Within rSCAN, MoIr (P-3m1) is found to have a density of states within about 0.2 eV of the Fermi level of 0.879 states/eV per atom.
Within DFT-LDA, As2GaIn (R-3m) (on the lattice of InGaTe2) is found to have a density of states within about 0.2 eV of the Fermi level of 0.755 states/eV per atom and a mean Fermi velocity of 6.368 10⁵ m/s.
Within GGA-PBE, cobalt aluminide (R-3m) is found to have a density of states within about 0.2 eV of the Fermi level of 0.873 states/eV per atom, a mean Fermi velocity of 3.441 10⁵ m/s, a spin polarisation near the Fermi level of -37.40 % and a largest spin moment on one atom of 0.721 μB.
AuBNi (Pmn2_1) was studied in r²SCAN, where its density of states within about 0.2 eV of the Fermi level equals 0.187 states/eV per atom.
Ag2BrF (Amm2) was studied in AM05 (remark: doubtful: the cell's symmetry or starting geometry may have kept it from a lower structure), where its density of states within about 0.2 eV of the Fermi level equals 0.074 states/eV per atom.
Within r²SCAN, Ag3Sb (Pmm2) is found to have a density of states within about 0.2 eV of the Fermi level of 0.284 states/eV per atom and a mean Fermi velocity of 8.806 10⁵ m/s.
SrRu2PbO6 (P4/mmm) (at 2 GPa) was studied in r2SCAN+rVV10, where its density of states within about 0.2 eV of the Fermi level equals 0.980 states/eV per atom.
Within GGA-PBEsol, CuPt7 (Fm-3m) (-0.5% uniaxial strain along [110]) is found to have a density of states within about 0.2 eV of the Fermi level of 1.195 states/eV per atom, an energy relative to the unstrained cell of 0.285 meV/atom and a uniaxial stress, positive in tension of -1.328 GPa.
Within GGA-PBEsol, Ag2GeNiO4 (Pmm2) (+1% biaxial strain in the (001) plane) is found to have a density of states within about 0.2 eV of the Fermi level of 0.296 states/eV per atom, a spin polarisation near the Fermi level of 22.00 %, a largest spin moment on one atom of 0.507 μB, an energy relative to the unstrained cell of 1.729 meV/atom and a mean in-plane stress, positive in tension of 2.468 GPa.
Within PW91, titanium monosilicide (Cmmm) is found to have a density of states within about 0.2 eV of the Fermi level of 0.543 states/eV per atom.
AlCu (R-3m) (on the lattice of NiCu) was studied in WC, where its density of states within about 0.2 eV of the Fermi level equals 0.304 states/eV per atom and its mean Fermi velocity equals 7.265 10⁵ m/s.
Within GGA-PBE, As2Cr2K (I4/mmm) is found to have a density of states within about 0.2 eV of the Fermi level of 0.434 states/eV per atom, a spin polarisation near the Fermi level of -34.09 % and a largest spin moment on one atom of 2.410 μB.
Within WC, MgSi2 (P-3m1) is found to have a density of states within about 0.2 eV of the Fermi level of 0.199 states/eV per atom and a mean Fermi velocity of 8.944 10⁵ m/s.
SnP (I4mm) was studied in DFT-LDA, where its density of states within about 0.2 eV of the Fermi level equals 0.243 states/eV per atom, its mean Fermi velocity equals 13.79 10⁵ m/s and its energy relative to the P-3m1 structure equals -60.31 meV/atom.
Within r2SCAN+rVV10, germanium telluride (P6_3/mmc) is found to have a density of states within about 0.2 eV of the Fermi level of 0.141 states/eV per atom and an energy relative to the R3m structure of 90.36 meV/atom.
Within GGA-PBE, LiBe2SnGe (P4/nmm) (on the lattice of LiBe2PbGe) (remark: doubtful) is found to have a density of states within about 0.2 eV of the Fermi level of 0.173 states/eV per atom.